DFT results

Crystal	Symmetry	System	Method	Remark	Result
gaseous W(CO)4(OH2)⁻	-	doublet, anion of: aquatetracarbonyltungsten	ωB97X-D3(BJ)	-	highest spin population of a single coordinated CO from Hirshfeld analysis 0.29; Hirshfeld spin population on the aqua ligand 0.02
W(110) (clean surface)	-	HfI4 adsorbed on a full inhibitor layer of bis(dimethylamino)dimethylsilane (bound by SiMe2(NMe2)2 → SiC4H12N* + C2H6N*; 1.3 per nm²), less one molecule per cell,, supercell area of 1.48 nm²	r2SCAN+rVV10	not checked against measurements	energy change on adsorption of the intact molecule (negative if bound) -4.54 eV
surface reaction MoO₂Br₂(ads) + H(ads) → MoO₂Br(ads) + HBr(ads) on Si-terminated hexagonal MoSi₂(10-11)	-	-	rev-vdW-DF2	this method puts whole depositions too far uphill	surface reaction energy ΔE, each adsorbate in its own cell 1.08 eV
polar orthorhombic (Pca21) Hf0.5Zr0.5O2 with Si on 6.25% of the cation sites	-	clamped to the polar phase's (111) plane at -2% biaxial strain, in its own lowest orientation, one quasi-random Hf15Zr15Si2O64 cell	DFT (LDA)	not checked against measurements	smallest pseudocubic lattice constant 4.931 angstrom; middle pseudocubic lattice parameter 4.960 angstrom; longest pseudocubic lattice constant 5.196 angstrom
F_O defect in amorphous InGaZnO₄ with a low mass density of 4.75 g cm⁻³	-	per-site values, averaged	HISS	a learned potential made the glass; not checked against measurements; some of its traps are shallow in r2SCAN, and may ionise in a larger cell	(+1/−1) defect level below the bottom of the conduction band -0.12 eV
diamond-cubic germanium	-	substitutional Hf, neutral, Hf relaxed off-center, resembling a vacancy-interstitial pair	DFT (r2SCAN)	rough, as its electronic state depends on the k-points	10th shortest Hf···Ge contact distance among Ge atoms adjacent to Hf or to its initial position 4.26 angstrom; longitudinal spring constant between hafnium and its 10th nearest germanium atom among the neighbors of its relaxed and initial positions 0.3 eV/Å²
amorphous phase of In-Ga-Zn-O with 3:2:1 cation stoichiometry	-	Ga atom (bonded to 4 O; 3.75 Å from the defect) at an O vacancy holding two H (charge +2; as one H on metal and a hydroxyl; the missing O was bonded to 2 In and 1 Zn; nearest metals In at 1.9 Å, Zn at 2.3 Å, In at 2.6 Å, Ga at 2.9 Å and Ga at 3.3 Å)	LAK on r2SCAN geometries	such values missed their lab check; a learned potential made the glass	C_Q(⁷¹Ga) 29.3 MHz
HF on an otherwise clean Al(111) surface	-	molecularly adsorbed at 0.91 per nm²	rev-vdW-DF2	the same calculation in r2SCAN+rVV10 missed its lab check	E_ads (negative for stable adsorption) -0.16 eV
gaseous WOBr4	-	name: tetrabromooxotungsten	ωB97X-D3(BJ)	-	zero point energy (ZPE) 0.194 eV; lowest harmonic frequency 26 cm-1; highest vibrational frequency in the harmonic approximation 1114 cm-1
wet-etch step in which liquid water breaks the Si-H bond of the silicon model cluster SiH(SiH₃)₂-H	-	extra explicit H2O: 3, medium: pure water, mechanism: associative	ωB97M-V/SMD//B3LYP-D4	this method missed its lab check; the change with temperature is unreliable	largest free energy barrier at 80 °C measured from the reactants or any preceding minimum 137.2 kJ mol⁻¹; log10 of the per-bond transition state theory rate in s⁻¹ at 80 °C in pure H2O -7.4; largest free energy barrier at 160 °C measured from the reactants or any preceding minimum 151.1 kJ mol⁻¹; log10 of the per-bond transition state theory rate in s⁻¹ at 160 °C in pure H2O -5.3
α-cristobalite SiO2(101) with 4.9 single silanols per nm²	-	reaction O-H* + MoOCl4 → O-MoCl4(OH)* (addition across a double bond), 1.63 nm² cell	r2SCAN+rVV10	-	H-O bond length of the newly formed bond in the product 1.01 angstrom; Mo-O bond length of the newly formed bond in the product 1.87 angstrom
adsorbate-free monoclinic WO₃(001) surface	-	ordered monolayer of the thiol C6H5F9S (R-SH → RS* + H*, R = 1H,1H,2H,2H-perfluorohexyl, H* on a surface anion), molecular coverage 1.84 nm⁻², 1 per periodic cell	optB88-vdW on rev-vdW-DF2 geometries	not checked against measurements; protons moved, so the layer isn't quite the equation's product	reaction energy per molecule relative to the uncoated surface and gas-phase molecules (negative = favorable) -1.65 eV
NH₂/NH-terminated β-Si₃N₄(0001) (6.0 NH₂ nm⁻², 6.0 NH nm⁻²)	-	band of the N-H stretch of NH bonded to Mo and N (mixed with the antisymmetric N-H stretch of hydrogen-bonded NH2 bonded to N; one mode per cell) at the reacting site after the step N-MoF5* + N2H4 → N-MoF4(NHNH2)* + HF (earlier: MoF6 binds at N-H and loses F as HF; one surface proton had also moved), simulation cell of 1.5 nm²	DFT-PBEsol	not checked against measurements; the product may have lower forms	IR intensity per cell from the dynamic dipole normal to the surface 0.6 km/mol
RhHg2	P4/mmm	r2SCAN structure	PBEsol + Boltzmann transport with a constant mean free path	the same calculation in r2SCAN missed its lab check	Hall carrier concentration nH at 295 K (from the magnitude of the mean RH) 4.18 ×10²² cm⁻³; Hall mobility at 295 K normalized to a 1 nm mean free path 0.977 cm²/(V s)
V₂B₃	Cmcm	relaxed using the r2SCAN functional, c the shortest axis and b the longest	hybrid DFT (HSE06)	-	specific Sharvin conductance, (001) plane 0.832 ×10¹⁵ S/m²; specific Sharvin conductance, (100) plane 0.745 ×10¹⁵ S/m²; specific Sharvin conductance, (010) plane 0.607 ×10¹⁵ S/m²; specific Sharvin conductance, (110) plane 0.741 ×10¹⁵ S/m²; specific Sharvin conductance, (101) plane 0.754 ×10¹⁵ S/m²; specific Sharvin conductance, (011) plane 0.828 ×10¹⁵ S/m²
amorphous In-Ga oxide (In:Ga = 1:5)	-	O atom (bonded to 3 In and 1 Ga at 1.84 to 2.55 Å), defect-free, quenched sample 2	r2SCAN with semicore states	such values missed their lab check; a learned potential made the glass	¹⁷O quadrupole coupling C_Q (eQV_zz/h) 2.51 MHz
pristine amorphous Al₂O₃ surface	-	reaction Al* + 3 Hacnac(g) → Al vacancy holding 3 H + Al(acnac)3(g) (acnac = 4-iminopent-2-en-2-olate) at a top Al atom (originally bonded to 3 O), cell area 1.11 nm²	r2SCAN+rVV10	this method missed its lab check on which materials etch; one patch of a glass that a learned potential made	overall reaction energy per atom removed -3.17 eV
diamond cubic silicon	-	substitutional Pt adjacent to a H interstitial defect, spin-polarized, total moment 0 μB at charge state +1 and 1 μB at charge state 0	DFT (r2SCAN)	-	mass-weighted displacement ΔQ between charge states +1 and 0 2.94 amu^½ Å; largest shift in atomic position between the relaxed +1 and 0 charge states 0.49 angstrom
ZrO₂ in space group Pca2₁ (No. 29)	-	(101) growth plane, -2% biaxial strain	r2SCAN+rVV10	-	density ρ 6.174 g/cm³; effective polar phonon frequency 320 cm-1
isolated Zn adatom on one pseudomorphic Zn layer grown on Cu(111)	-	-	DFT-PBEsol	not checked against measurements; the added element's arrangement is assumed	adatom migration barrier for hopping in the most favorable direction 0.024 eV
polar orthorhombic (Pca21) Hf0.5Zr0.5O2	-	(101) film at +3% biaxial strain, one quasi-random Hf16Zr16O64 cell	r2SCAN+rVV10	-	density ρ 7.992 g/cm³; effective polar phonon frequency 269 cm-1
N₂ on an isolated monolayer of MoS₂	-	molecularly adsorbed at 0.72 per nm²	HSE06-D3//r2SCAN+rVV10	not checked against measurements	E_ads (negative for stable adsorption) -0.14 eV
GaN(0001), with OH on three in four of the top Ga atoms and H2O on the rest	-	reaction O-H* + MoO2Cl2 → O-MoO2Cl* + HCl (first ligand exchange), 1.05 nm² cell	ωB97M-V//r2SCAN+rVV10	r2SCAN+rVV10 missed its lab check on barriers; a higher saddle may lie on the way; a lower path may exist; other bonds change too; the polar slab has an unscreened field	Ea from the adsorbed state 1.87 eV; ETS relative to separated reactants 0.64 eV; reverse activation energy from the adsorbed products 1.18 eV; overall energy barrier including desorption (largest rise from any state to a later one) 1.87 eV
single gas-phase pair of neutral B and W atoms	-	lowest-lying state found, classical elastic scattering, repulsive part of the interaction, vs. relative kinetic energy	scalar-relativistic CCSD(T)	not checked against measurements	MTCS at 100 eV 2.51 Å²; MTCS at 300 eV 1.47 Å²; MTCS at 1000 eV 0.710 Å²; MTCS at 3000 eV 0.324 Å²
gaseous Mo(NtBu)Br	-	name: bromo(tert-butylimido)molybdenum	PBE0-D3(BJ)//ωB97X-D3(BJ)	not checked against measurements	vertical ionization energy 7.76 eV; ionization energy (adiabatic) 7.23 eV; electron affinity (vertical) 0.96 eV; electron affinity (adiabatic) 1.05 eV; vertical detachment energy of the anion 1.06 eV
the reaction CH3CHCH2* → CH2CHCH2* + H* on Rh(111)	-	-	optB88-vdW//rev-vdW-DF2	the same calculation in rev-vdW-DF2 missed its lab check	activation energy from the adsorbed reactant 0.44 eV; energy of the activated complex relative to the reactant in the gas phase -0.82 eV
gas-phase reaction GaBr3(NMe3) → GaBr3 + NMe3	-	-	ωB97M-V//PBE0-D3(BJ)	this method missed its lab check	ΔH_diss(298 K) of the bond 152.7 kJ mol⁻¹; free energy change ΔG for the reaction at 298 K, 1 bar 100 kJ mol⁻¹; free energy change ΔG for the reaction at 500 K, 1 bar 64 kJ mol⁻¹; free energy change ΔG for the reaction at 700 K, 1 bar 28 kJ mol⁻¹
the gas-phase silylation SnCl4 + SiHCl3 → Sn(SiCl3)Cl3 + HCl	-	-	ωB97X-D3(BJ)	-	ΔS of reaction at 1 bar and 298 K -7.4 J/(mol K); vibrational zero-point term in ΔrH -6.4 kJ mol⁻¹
surface-bound CHCHCHCCH on silicon-terminated NiSi₂(111)	-	-	optB88-vdW//rev-vdW-DF2	the same calculation in rev-vdW-DF2 missed its lab check	E_f (vs. CH₄(g), H₂(g)) 6.24 eV
an isolated pair of neutral Cu and Nb atoms	-	lowest electronic state found, relative to the separate atoms	scalar-relativistic ωB97M-V	not checked against measurements	V(r = 0.7 Å) 554.4 eV; V(r = 0.8 Å) 315.4 eV; V(r = 0.9 Å) 188.1 eV; V(r = 1 Å) 115.6 eV; V(r = 1.1 Å) 71.92 eV; V(r = 1.2 Å) 44.79 eV
zinc-blende InP	F-43m	O on P's site, net spin 0 μB at charge +1 and 1 μB at charge 0	DFT (r2SCAN)	-	mass-weighted displacement ΔQ between charge states +1 and 0 1.30 amu^½ Å; largest shift in atomic position between the relaxed +1 and 0 charge states 0.05 angstrom
aqueous conversion of [Cd(HO2)(H2O)5]⁺ (octahedral, singlet, ligand bound by 1 O, protonated at O) to [Cd(H2O2)(OH)(H2O)5]⁺ (capped octahedral, singlet, ligand bound by 1 OH, protonated at O and coordinated O)	-	balanced by liquid water; ligand, in any protonation state: peroxide	ωB97M-V/SMD//B3LYP-D4 with 12 explicit outer waters and a learned potential's vibrations	not checked against measurements; unsure by about 10 kJ/mol	standard Gibbs energy change (ΔG°, 25 °C) 25.0 kJ mol⁻¹